[r²SCAN+U] orthorhombic Pt2TiO6 (310) surface (Pbcn): VBM depth below vacuum = 6.47 eV
[r²SCAN+rVV10] trigonal Ca3HfSn2N6 (01-14) surface (P-3m1): VBM depth below vacuum = 3.80 eV
[r²SCAN+rVV10] hexagonal WSe2 (0001) surface (P-6m2): VBM depth below vacuum = 5.33 eV [expt.: WSe2 (P63/mmc): ionisation energy 5.3 eV ((0001) face, photoemission)]
[r²SCAN+rVV10] tetragonal CdZnCl4 (001) surface (P-42m): VBM depth below vacuum = 8.12 eV
[r2SCAN meta-GGA] tetragonal SnP2 (001) surface (P-421m): VBM depth below vacuum = 5.65 eV
[r2SCAN meta-GGA] tetragonal AcHO (001) surface (P4/nmm): VBM depth below vacuum = 5.21 eV